{"formula": "indium gallium aluminum arsenide InGa3Al2As6", "sg": "P3m1", "case": "+1% biaxial strain parallel to (11-20)", "xc": "DFT-PBEsol", "V/N [Å³/atom]": 24.0}